First-principles data

Compound; Symmetry; Functional; Result
Sc6GeAs2Se3; C2/m, No. 12; r2SCAN; "electrons per atom (filled shells, As 4s) 1.6; band centre from the Fermi level (filled shells, As 4s) -11.59 eV; electrons per atom (filled shells, As 4p) 4.1; band centre from the Fermi level (filled shells, As 4p) -3.43 eV; electrons per atom (filled shells, Se 4p) 4.8; band centre from the Fermi level (filled shells, Se 4p) -4.77 eV"
ordered ZrGe0.25Si0.75; Pm, No. 6; r2SCAN; elastic constant (C46) 2.8 GPa
lithium thallium fluoride LiTl3F4; Pmn2_1, No. 31; r²SCAN+SOC; r2SCAN gap with the coupling 3.02 eV
K3GaH6; Cmc21; r2SCAN; energy of formation -0.24 eV per atom